Computed values

Ge$_2$TeSe$_3$ (space group Cmm2, no. 35); r²SCAN+rVV10; density: 5.08 g/cm³; energy above competing phases: 62 meV/atom; cohesive energy: 3.30 eV/atom
Nb$_{10}$Mo$_2$C$_{11}$ (space group Cm, no. 8); r2SCAN meta-GGA; density: 7.86 g/cm³; cohesive energy: 7.45 eV/atom; states at Fermi level: 0.408 per eV per atom
Y$_{23}$Fe$_8$SbO$_{48}$ (space group P1, no. 1); r²SCAN+U; density: 5.25 g/cm³; energy above competing phases: 31 meV/atom
TaNb2AuC2S (space group P-6m2); r2SCAN meta-GGA; density: 10.41 g/cm³; energy above competing phases: 54 meV/atom; cohesive energy: 6.76 eV/atom; states at Fermi level: 0.32 per eV per atom